Simulation summary

TaMoS2Se2 [P3m1, no. 156], Sb at the Se position (site 1 of 4), 1 out of 12 by HISS -> mean density of states in a window of roughly ±0.4 eV centred on EF 0.409 states/eV per atom
(110)-oriented ordered InTe0.5S0.5 surface [Pmn2_1, no. 31], t_film = 9.4 Å by r2SCAN meta-GGA -> surface energy 0.29 J/m²
ordered Sc0.75In0.25N [Cmmm, no. 65], C at the N position (site 3 of 4), 1 out of 16 by DFT (PBEsol) -> computed largest energy gap near the Fermi level 0.325 eV, computed energy of the lowest unoccupied state relative to the highest occupied state 0.000 eV
orthorhombic SiAs2 [Pbam], Ga substituting for Si (site 1 of 2), 1 in 16 by r²SCAN+D3(BJ) -> ΔE_sub 0.33 eV
Ir3Rh5 [Pmm2, no. 25], neutral Rh vacancy (site 2 of 4), 32-atom supercell, Rh-rich conditions by r²SCAN+D3(BJ)+SOC (remark: doubtful: it includes the strain energy of another functional's geometry) -> E_f 2.05 eV
YScCu, (110) thin film, film thickness ~12 Å, plane indexed on the ordered lattice, Ag replacing the outermost Cu atoms by DFT (PBEsol) -> mean density of states in a window of roughly ±0.2 eV centred on EF 1.394 states/eV per atom
Ba2RhNi2 [R-3m], (10-10) surface, 3.7 Å film by PBEsol+SOC (remark: doubtful: a label or description may not fit the structure that was computed) -> WF 2.14 eV
SnZnS2 [P6_3mc, no. 186] by optB86b-vdW -> computed largest energy gap near the Fermi level 0.418 eV, computed energy of the lowest unoccupied state relative to the highest occupied state 0.418 eV